Calculated properties

crystal & system & theory & remark & W 4f7/2 core-level binding energy relative to EF (calibrated against one experimental peak) [eV] & W 4f7/2 binding energy shift relative to the substrate peak [eV] \\
\hline
p(2×1)-O/W(110) (0.5 ML, threefold hollow) & surface W atom (bonded to 2 O and 10 W, and to Zn of the adsorbate; 1.2 Å below the adsorbate-free surface's top heavy atom) beside the adsorbed product of the step ZnEt2 → ZnEt* + Et*, adsorbate coverage of 0.88 per nm² & RPBE ΔSCF on r2SCAN+rVV10 geometries & its lab check passed, but had no case like this; the product may have lower forms & 31.68 & 0.28 \\